Formula & System & Method & Remark & Fermi-referenced Mo 3d5/2 XPS binding energy calibrated to a single measured peak [eV] & Mo 3d5/2 CLS relative to the substrate component [eV] \\
\hline
Mo(110)-(2×1)-O (θ = 1/2, 3-fold hollow sites) & surface Mo atom (bonded to O and 10 Mo, and to O of the adsorbate; 1.0 Å below the adsorbate-free surface's top heavy atom) beside intact adsorbed AlMe2(OiPr), adsorbed at an areal density of 0.89/nm² & RPBE ΔSCF on r2SCAN+rVV10 geometries & its lab check passed, but had no case like this; at best metastable, as a reacted form is lower & 228.17 & 0.28 \\